Calculated properties

According to r2SCAN with half a core hole, an O atom (neighbours Ga at 2.03 Å (which has 6 O), In at 2.12 Å (5 O), In at 2.18 Å (6 O), In at 2.50 Å (6 O)) in InGaZnO4 (amorphous) (quenched sample no. 4, free of defects, convolved with a 1 eV broadening function, energies calibrated on the observed peak of ZnO) (remark: not checked against measurements; a learned potential made the glass) has an oxygen K-edge photoabsorption cross section at peak 1 of 4 of 0.96 Mb, an O K-edge absorption cross section at the 2nd of 4 peaks of 0.97 Mb, an O K-edge XAS peak height (absolute cross section, 3rd of 4 peaks) of 0.92 Mb and an O K-edge NEXAFS peak height (absolute cross section, 4th of 4 peaks) of 0.36 Mb.

According to r2SCAN with half a core hole, an O atom (neighbours Zn at 2.11 Å (which has 4 O), In at 2.12 Å (5 O), Zn at 2.20 Å (5 O), In at 2.32 Å (5 O); 2.54 Å from the defect) at an O vacancy (charge +2; the missing O was bonded to 3 In; nearest metals In at 2.3 Å, In at 2.6 Å, In at 2.6 Å, Zn at 2.9 Å and In at 2.9 Å) in amorphous In-Ga-Zn-O (In:Ga:Zn = 5:1:3) (spectral broadening 1 eV, measured ZnO peak used as the energy calibration standard) (remark: not checked against measurements; a learned potential made the glass) has an oxygen K-edge photoabsorption cross section at peak 1 of 2 of 1.06 Mb and an O K-edge absorption cross section at the 2nd of 2 peaks of 1.08 Mb.

According to r2SCAN with half a core hole, an O atom (neighbours Ga at 1.82 Å (which has 4 O), Zn at 1.95 Å (4 O), Zn at 1.99 Å (4 O); 2.77 Å from the defect) at an O vacancy (charge +2; the missing O was bonded to 1 In, 2 Ga and 1 Zn; nearest metals Zn at 2.3 Å, In at 2.6 Å, Ga at 2.8 Å, Ga at 2.9 Å and Ga at 3.1 Å) in amorphous In-Ga-Zn oxide (In:Ga:Zn = 1:3:6) (1 eV broadening, energy scale calibrated to ZnO's measured peak) (remark: not checked against measurements; a learned potential made the glass) has an oxygen K-edge photoabsorption cross section at peak 1 of 3 of 1.19 Mb, an O K-edge absorption cross section at the 2nd of 3 peaks of 1.18 Mb and an O K-edge XAS peak height (absolute cross section, 3rd of 3 peaks) of 0.48 Mb.

At the r2SCAN with half a core hole level, an O atom (neighbours Zn at 1.94 Å (which has 4 O), Zn at 1.96 Å (3 O), Zn at 2.16 Å (5 O), In at 2.27 Å (6 O); 2.52 Å from the defect) at an O vacancy (charge +2; the missing O was bonded to 1 In and 3 Zn; nearest metals Zn at 2.1 Å, In at 2.2 Å, Zn at 2.3 Å, Zn at 2.4 Å and In at 3.4 Å) in amorphous oxide of In and Zn in the atomic ratio 1:3 (spectral broadening 1 eV, measured ZnO peak used as the energy calibration standard) (remark: not checked against measurements; a learned potential made the glass; includes a lasting rearrangement of the glass) shows an oxygen K-edge photoabsorption cross section at peak 1 of 5 of 1.19 Mb, an O K-edge absorption cross section at the 2nd of 5 peaks of 0.97 Mb, an O K-edge XAS peak height (absolute cross section, 3rd of 5 peaks) of 0.94 Mb, an O K-edge NEXAFS peak height (absolute cross section, 4th of 5 peaks) of 0.46 Mb and an O K-edge NEXAFS peak height (absolute cross section, 5th of 5 peaks) of 0.50 Mb.

At the r2SCAN with a full core hole level, an O atom (neighbours Ga at 1.92 Å (which has 4 O), Ga at 1.98 Å (4 O), Zn at 2.06 Å (4 O), Zn at 2.09 Å (4 O); 1.46 Å from the defect) at an O vacancy (charge +2; the missing O was bonded to 1 In, 1 Ga and 2 Zn; nearest metals Zn at 1.7 Å, Zn at 2.1 Å, Ga at 2.3 Å, In at 2.7 Å and Zn at 3.1 Å) in amorphous In-Ga-Zn-O (In:Ga:Zn = 1:1:4) (spectral broadening 1 eV, measured ZnO peak used as the energy calibration standard) (remark: not checked against measurements; a learned potential made the glass) shows a X-ray absorption cross section at the single peak of the oxygen K edge of 1.56 Mb.

At the r2SCAN with half a core hole level, an O atom (neighbours Zn at 2.00 Å (which has 4 O), In at 2.13 Å (6 O), In at 2.13 Å (6 O), In at 2.61 Å (6 O)) in amorphous In-Ga-Zn-O (In:Ga:Zn = 2:1:2) (quenched sample no. 3, free of defects, convolved with a 1 eV broadening function, energies calibrated on the observed peak of ZnO) (remark: not checked against measurements; a learned potential made the glass) shows an oxygen K-edge photoabsorption cross section at peak 1 of 3 of 1.24 Mb, an O K-edge absorption cross section at the 2nd of 3 peaks of 0.92 Mb and an O K-edge XAS peak height (absolute cross section, 3rd of 3 peaks) of 0.81 Mb.

According to r2SCAN with a full core hole, an O atom (neighbours In at 2.04 Å (which has 5 O), In at 2.08 Å (5 O), In at 2.15 Å (6 O)) in amorphous In-Ga-Zn-O (In:Ga:Zn = 4:2:3) (defect-free melt-quenched model 3, after rearrangement to a lower-energy configuration, 1 eV broadening, energies calibrated against the measured peak of ZnO) (remark: not checked against measurements; a learned potential made the glass) has an oxygen K-edge photoabsorption cross section at peak 1 of 2 of 0.95 Mb and an O K-edge absorption cross section at the 2nd of 2 peaks of 0.79 Mb.

According to r2SCAN with a full core hole, an O atom (neighbours Ga at 1.86 Å (which has 4 O), Zn at 1.96 Å (4 O), In at 2.08 Å (6 O)) in amorphous In-Ga-Zn-O (In:Ga:Zn = 1:1:2) (defect-free melt-quenched model 4, after rearrangement to a lower-energy configuration, 1 eV broadening, energies calibrated against the measured peak of ZnO) (remark: not checked against measurements; a learned potential made the glass) has an oxygen K-edge photoabsorption cross section at peak 1 of 2 of 0.97 Mb and an O K-edge absorption cross section at the 2nd of 2 peaks of 0.49 Mb.

According to r2SCAN with a full core hole, an O atom (neighbours Ga at 1.79 Å (which has 4 O), Zn at 1.90 Å (4 O), In at 2.06 Å (6 O)) in amorphous In-Ga-Zn-O (In:Ga:Zn = 4:1:1) (quenched sample no. 1, free of defects, convolved with a 1 eV broadening function, energies calibrated on the observed peak of ZnO) (remark: not checked against measurements; a learned potential made the glass) has an oxygen K-edge photoabsorption cross section at peak 1 of 3 of 1.07 Mb, an O K-edge absorption cross section at the 2nd of 3 peaks of 0.87 Mb and an O K-edge XAS peak height (absolute cross section, 3rd of 3 peaks) of 0.38 Mb.

According to LAK with a full core hole on r2SCAN geometries, an O atom (neighbours Ga at 1.93 Å (which has 5 O), In at 2.02 Å (5 O), In at 2.13 Å (6 O)) in amorphous oxide of In and Ga in the atomic ratio 1:1 (quenched sample no. 3, free of defects, convolved with a 1 eV broadening function, energies calibrated on the observed peak of ZnO) (remark: not checked against measurements; a learned potential made the glass) has an oxygen K-edge photoabsorption cross section at peak 1 of 4 of 0.94 Mb, an O K-edge absorption cross section at the 2nd of 4 peaks of 0.73 Mb, an O K-edge XAS peak height (absolute cross section, 3rd of 4 peaks) of 0.68 Mb and an O K-edge NEXAFS peak height (absolute cross section, 4th of 4 peaks) of 0.47 Mb.

According to r2SCAN with a full core hole, the mean spectrum of 8 random O atoms in amorphous In-Ga-Zn oxide (In:Ga:Zn = 3:1:2) (defect-free, quenched sample 3, 1 eV broadening, energy scale calibrated to ZnO's measured peak) (remark: not checked against measurements; a learned potential made the glass) has a X-ray absorption cross section at the single peak of the oxygen K edge of 0.98 Mb.

At the r2SCAN with a full core hole level, an O atom (neighbours In at 2.09 Å (which has 5 O), In at 2.12 Å (5 O), In at 2.23 Å (7 O)) in In2O3 (amorphous) (quenched sample no. 1, free of defects, convolved with a 1 eV broadening function, energies calibrated on the observed peak of ZnO) (remark: not checked against measurements; a learned potential made the glass) shows an oxygen K-edge photoabsorption cross section at peak 1 of 4 of 1.04 Mb, an O K-edge absorption cross section at the 2nd of 4 peaks of 0.68 Mb, an O K-edge XAS peak height (absolute cross section, 3rd of 4 peaks) of 0.80 Mb and an O K-edge NEXAFS peak height (absolute cross section, 4th of 4 peaks) of 0.49 Mb.

At the LAK with a full core hole on r2SCAN geometries level, an O atom (neighbours Ga at 1.84 Å (which has 4 O), In at 2.10 Å (6 O), In at 2.17 Å (6 O); 2.51 Å from the defect) at an O vacancy (charge 0; the missing O was bonded to 1 In and 2 Ga; nearest metals Ga at 1.5 Å, In at 1.9 Å, Ga at 2.4 Å, Ga at 2.7 Å and Ga at 3.5 Å) in amorphous oxide of In and Ga in the atomic ratio 3:1 (spectral broadening 1 eV, measured ZnO peak used as the energy calibration standard) (remark: not checked against measurements; a learned potential made the glass) shows an oxygen K-edge photoabsorption cross section at peak 1 of 5 of 0.73 Mb, an O K-edge absorption cross section at the 2nd of 5 peaks of 0.74 Mb, an O K-edge XAS peak height (absolute cross section, 3rd of 5 peaks) of 0.83 Mb, an O K-edge NEXAFS peak height (absolute cross section, 4th of 5 peaks) of 0.49 Mb and an O K-edge NEXAFS peak height (absolute cross section, 5th of 5 peaks) of 0.44 Mb.

At the LAK with a full core hole on r2SCAN geometries level, an O atom (neighbours Ga at 1.81 Å (which has 3 O), Ga at 1.90 Å (4 O), Zn at 2.09 Å (4 O); 2.7 Å from the defect) at an O vacancy (charge +2; the missing O was bonded to 2 Ga and 1 Zn; nearest metals Ga at 2.3 Å, Zn at 2.7 Å, Ga at 3.2 Å, Ga at 3.4 Å and Zn at 3.5 Å) in amorphous In-Ga-Zn oxide (In:Ga:Zn = 1:3:2) (1 eV broadening, energy scale calibrated to ZnO's measured peak) (remark: not checked against measurements; a learned potential made the glass) shows an oxygen K-edge photoabsorption cross section at peak 1 of 3 of 0.32 Mb, an O K-edge absorption cross section at the 2nd of 3 peaks of 1.10 Mb and an O K-edge XAS peak height (absolute cross section, 3rd of 3 peaks) of 0.39 Mb.